SCAN predicts that MoFeSn in P6$_{3}$/mmc, hexagonal ((0001) plane strained biaxially by -3%) has a density of states N(E) averaged over approximately E$_{F}$ ± 0.2 eV of 0.492 states/eV per atom and a maximum local spin moment of 2.537 μ_B.
PBE+rVV10L predicts that CoNi$_{3}$Ge$_{2}$Si$_{2}$ in Pm, monoclinic ((001) plane strained biaxially by +4.5%) has a density of states N(E) averaged over approximately E$_{F}$ ± 0.2 eV of 0.351 states/eV per atom.
PBEsol predicts that GdMn2AlAs in I4mm has a density of states N(E) averaged over approximately E$_{F}$ ± 0.2 eV of 0.680 states/eV per atom, a spin polarisation in the vicinity of the Fermi level of -17.86 % and a maximum local spin moment of 6.747 μ_B.
PBEsol predicts that rock-salt cadmium(II) telluride in Fm$\bar{3}$m, cubic (-1.5% [110] uniaxial strain) has a density of states N(E) averaged over approximately E$_{F}$ ± 0.2 eV of 0.433 states/eV per atom, a ⟨v$_{F}$⟩ of 5.812 10⁵ m/s, a strain energy E$_{s}$ of 0.949 meV per atom and a uniaxial tensile stress (negative in compression) of -0.749 GPa.
PBE predicts that tungsten monocarbide in P6$_{3}$mc, hexagonal has a density of states N(E) averaged over approximately E$_{F}$ ± 0.2 eV of 0.247 states/eV per atom, a ⟨v$_{F}$⟩ of 3.347 10⁵ m/s, a Voigt–Reuss–Hill shear modulus of 64.42 GPa, an isotropic Young's modulus in the Voigt–Reuss–Hill (VRH) scheme of 178.8 GPa, an elastic stiffness coefficient c$_{11}$ of 335.9 GPa and an elastic stiffness coefficient c$_{12}$ of 180.8 GPa. When WC (P-6m2) is measured, the shear modulus is 270 GPa (298 K) and the Young's modulus is 710 GPa.
LDA predicts that NbNiSi in F$\bar{4}$3m, cubic ((111) plane strained biaxially by -1.5%) has a density of states N(E) averaged over approximately E$_{F}$ ± 0.2 eV of 0.884 states/eV per atom, a ⟨v$_{F}$⟩ of 3.249 10⁵ m/s, a strain energy E$_{s}$ of 6.788 meV per atom and a direction-averaged in-plane stress σ$_{ip}$ (positive for tension) of -4.916 GPa.
PBE gives ZnPbF6 in P4/mmm (remark: doubtful) a density of states N(E) averaged over approximately E$_{F}$ ± 0.2 eV of 0.318 states/eV per atom.
PBE gives ordered Ta$_{0.5}$Nb$_{0.5}$Ru in P4/mmm, tetragonal a density of states N(E) averaged over approximately E$_{F}$ ± 0.2 eV of 0.899 states/eV per atom, a Voigt–Reuss–Hill shear modulus of 82.54 GPa, an isotropic Young's modulus in the Voigt–Reuss–Hill (VRH) scheme of 221.7 GPa, an elastic stiffness coefficient c$_{11}$ of 393.8 GPa, an elastic stiffness coefficient c$_{12}$ of 139.5 GPa and an elastic stiffness coefficient c$_{13}$ of 180.4 GPa.
LDA predicts that MoVS$_{4}$ in P$\bar{6}$m2, hexagonal (+1% (0001) biaxial strain, out-of-plane dimension fixed) has a density of states N(E) averaged over approximately E$_{F}$ ± 0.2 eV of 0.526 states/eV per atom, a maximum local spin moment of 0.000 μ_B, a spin polarisation in the vicinity of the Fermi level of -16.36 %, a strain energy E$_{s}$ of 3.280 meV per atom and a direction-averaged in-plane stress σ$_{ip}$ (positive for tension) of 2.993 GPa.
LAK gives NbZrO$_{4}$ in P$\bar{4}$m2, tetragonal ((110) plane strained biaxially by -0.5%) a density of states N(E) averaged over approximately E$_{F}$ ± 0.2 eV of 0.658 states/eV per atom.
LAK predicts that InNbS$_{4}$ in R$\bar{3}$m, rhombohedral (P = 10 GPa) (remark: doubtful) has a density of states N(E) averaged over approximately E$_{F}$ ± 0.2 eV of 0.439 states/eV per atom.
SCAN predicts that CdZnSi in P$\bar{6}$m2, hexagonal (P = 4 GPa) has a density of states N(E) averaged over approximately E$_{F}$ ± 0.2 eV of 0.325 states/eV per atom.
PBE predicts that TiSnSe$_{4}$ in P$\bar{3}$m1, trigonal has a density of states N(E) averaged over approximately E$_{F}$ ± 0.2 eV of 0.203 states/eV per atom.
AM05 gives LaIrSi$_{3}$ in I4mm, tetragonal ((110) plane strained biaxially by -1.5%) a density of states N(E) averaged over approximately E$_{F}$ ± 0.2 eV of 0.322 states/eV per atom, a strain energy E$_{s}$ of 6.335 meV per atom and a direction-averaged in-plane stress σ$_{ip}$ (positive for tension) of -3.804 GPa.
TPSS predicts that InBN2 in Cm has a density of states N(E) averaged over approximately E$_{F}$ ± 0.2 eV of 0.031 states/eV per atom.
PBE gives Sc$_{3}$Ta$_{3}$Al$_{2}$N$_{2}$ in Amm2, orthorhombic a density of states N(E) averaged over approximately E$_{F}$ ± 0.2 eV of 0.553 states/eV per atom.
WC predicts that LiZrNbAg in Pmm2, orthorhombic ((100) plane strained biaxially by +1%) has a density of states N(E) averaged over approximately E$_{F}$ ± 0.2 eV of 0.978 states/eV per atom.
PBE gives cubic perovskite CaVO$_{3}$ (P = 9 GPa) a density of states N(E) averaged over approximately E$_{F}$ ± 0.2 eV of 0.302 states/eV per atom and a spin polarisation in the vicinity of the Fermi level of 13.92 %.
revPBE predicts that K2NiF4-type La$_{2}$NiO$_{4}$ (P = 2 GPa) has a density of states N(E) averaged over approximately E$_{F}$ ± 0.2 eV of 0.414 states/eV per atom, a spin polarisation in the vicinity of the Fermi level of -76.02 % and a maximum local spin moment of 0.910 μ_B. Measurements on La2NiO4 (phase not stated) at ambient pressure find an ordered moment of 1.68 μB (for Ni, neutron diffraction).
RPBE predicts that Li$_{2}$AuGe in F$\bar{4}$3m, cubic has a density of states N(E) averaged over approximately E$_{F}$ ± 0.2 eV of 0.255 states/eV per atom and a ⟨v$_{F}$⟩ of 9.781 10⁵ m/s.
PBEsol gives ordered TaAs$_{0.5}$P$_{0.5}$ in Imm2, orthorhombic ((001) plane strained biaxially by -3%) a density of states N(E) averaged over approximately E$_{F}$ ± 0.2 eV of 0.132 states/eV per atom, a strain energy E$_{s}$ of 35.60 meV per atom and a direction-averaged in-plane stress σ$_{ip}$ (positive for tension) of -11.78 GPa.
LDA gives chromium monosulfide in P6$_{3}$/mmc, hexagonal (remark: not the ground state) a density of states N(E) averaged over approximately E$_{F}$ ± 0.2 eV of 0.928 states/eV per atom, a ⟨v$_{F}$⟩ of 2.887 10⁵ m/s, a spin polarisation in the vicinity of the Fermi level of 3.15 % and a maximum local spin moment of 1.896 μ_B. Experimentally, CrS (monoclinic, C2/c) has an ordered moment of 3.4 μB (for Cr, neutron diffraction).
PBE predicts that ZrTiPt2Si4 in Pm (+0.75% biaxial strain in the (010) plane) has a density of states N(E) averaged over approximately E$_{F}$ ± 0.2 eV of 0.357 states/eV per atom, a strain energy E$_{s}$ of 0.847 meV per atom and a direction-averaged in-plane stress σ$_{ip}$ (positive for tension) of 1.303 GPa.
PW91 predicts that ordered AuGa$_{0.5}$Al$_{1.5}$ in Pmmm, orthorhombic has a density of states N(E) averaged over approximately E$_{F}$ ± 0.2 eV of 0.391 states/eV per atom.